First-principles data

decomposition of surface-bound N2H4 to surface-bound NH2NH and hydrogen adatom on Ru(10-11)
functional: RPBE//rev-vdW-DF2
E_TS − E_IS, with the adsorbed reactant as initial state: 0.85 eV
apparent activation energy relative to the gas-phase reactant: -0.11 eV

the reaction CH2CHCHCH* → CH2CHCHC* + H* on Rh(111)
functional: RPBE//rev-vdW-DF2
E_TS − E_IS, with the adsorbed reactant as initial state: 0.43 eV

decomposition of surface-bound CH3C(CH2)(CH3)NH2 to surface-bound CH3C(CH)(CH3)NH2 and hydrogen adatom on Mo(110)
functional: optB88-vdW//rev-vdW-DF2
remark: the same calculation in rev-vdW-DF2 missed its lab check
E_TS − E_IS, with the adsorbed reactant as initial state: 0.53 eV